Simulation summary

compound	space group	theory	remark	net magnetic moment [μB per atom]
triclinic Y$_4$PtO$_4$(PO$_4$)$_3$	P1	r²SCAN	the magnetic order is undecided	0.04
orthorhombic YFeH$_4$	Cmcm	r2SCAN+rVV10	-	0.17
rhombohedral TlTmS$_2$	R-3m	r2SCAN+rVV10	4f moments left out	0.00
triclinic tungstia	P-1	r²SCAN	-	0.00
rhombohedral GaGe$_6$Te$_8$	R-3	r2SCAN+rVV10	-	0.00
tetragonal In$_2$TeS$_2$	I4$_1$md	r²SCAN	-	0.00
tetragonal Mg$_3$ZrCd$_4$	P4/mmm	r2SCAN+rVV10	-	0.00
triclinic AgMg$_3$Cr$_8$F$_{48}$	P-1	r2SCAN+U+rVV10	the magnetic order is undecided	0.12
tetragonal ScZrSn	P4/nmm	r²SCAN	-	0.00
orthorhombic Y$_2$CuO$_4$	Cmce	r²SCAN	-	0.00
monoclinic Ag$_{24}$CuP$_{23}$S$_{24}$	Cm	r²SCAN	-	0.00
monoclinic Cu$_2$ZnSiSe$_2$S$_2$	Pc	HSE06	-	0.00
Ni16Si15CO48	P1	r2SCAN+U	-	0.00
rhombohedral Ca$_3$Nb$_2$O$_8$	R-3m	r²SCAN	-	0.00
cubic Ti$_3$GaC	Pm-3m	PBEsol	-	0.00
orthorhombic TcFe$_8$	Fmmm	r²SCAN	-	0.00
PtSc6S4	Cmcm	r²SCAN	-	0.00
DyPdGa	Pnma	r²SCAN	4f moments left out	0.00
Ca3GaO	Pm-3m	r²SCAN	-	0.00
SrGe3	I4/mmm	r2SCAN+rVV10	-	0.00
cubic MgO (magnesium monoxide)	F-43m	r²SCAN	-	0.00
tetragonal CaNi$_2$Ge$_2$	I4/mmm	r²SCAN	-	0.00
orthorhombic SrSi (strontium monosilicide)	Immm	r2SCAN+rVV10	the magnetic order is undecided	0.04
orthorhombic AgMg$_2$GaS$_4$	Pmn2$_1$	HSE06	-	0.00
monoclinic Ir$_6$Al$_{19}$	C2/m	r²SCAN	-	0.00
tetragonal RbSrNb$_2$O$_6$	P4/mmm	r2SCAN+rVV10	-	0.00
TlPb15Se16	Im-3m	r2SCAN+rVV10	-	0.00
tetragonal Ag$_2$InGaSe$_4$	I-4	r2SCAN+rVV10	-	0.00
monoclinic La$_4$SeBr$_5$	C2/m	r²SCAN	-	0.00
tetragonal Rh$_2$WO$_6$	P4$_2$/mnm	PBEsol	-	0.00
Ba3Ta6Si4O26	P-62m	r²SCAN	-	0.00
orthorhombic VAsO$_4$	Pbcn	r2SCAN+rVV10	-	0.00